Simulation summary

Formula & Symmetry & Method & Calculated energy band gap [eV] \\
\hline
RbKZnGe & Amm2 & GW (G0W0 from r²SCAN) & 1.04 \\